First-principles data

An In atom (neighbours O at 2.11, 2.12, 2.12, 2.22 and 2.24 Å; nearest metal Ga at 3.35 Å; 4.34 Å from the defect) at an O vacancy (charge +1; the missing O was bonded to 1 In, 1 Ga and 2 Zn; nearest metals In at 1.9 Å, Zn at 2.3 Å, Zn at 2.4 Å, Ga at 2.7 Å and Zn at 3.6 Å) in InGaZnO4 (amorphous, low density, 5.24 g/cm³) was studied in HSE06 on r2SCAN geometries (remark: a learned potential made the glass; this form is never the stable one in HSE06), where its spin-up minus spin-down s-electron count in the atomic PAW sphere equals 0.002 electrons, its spin-up minus spin-down p occupancy of the atom's PAW sphere equals 0.000 electrons and its l = 2 spin population in the atom's PAW augmentation sphere equals 0.000 electrons.